{"compound": "C2 Pd1 Th2", "space_group": "I4/mmm, #139", "method": "PBEsol with the coupling to phonons, with spin-orbit coupling", "Sommerfeld coefficient with SOC [mJ/(mol K²)]": 4.13}
{"compound": "ThBi", "space_group": "Fm-3m", "method": "PBEsol with the coupling to phonons, with spin-orbit coupling", "Sommerfeld coefficient with SOC [mJ/(mol K²)]": 5.59}